Calculated properties

CCSD(T)//ωB97X-D3(BJ) run on the gas-phase dissociation ReF6 → ReF5 + F (remark: not checked against measurements; some of this molecule's thresholds have a large triples correction) finished: bond strength (BDE, 0 K) = 3.87 eV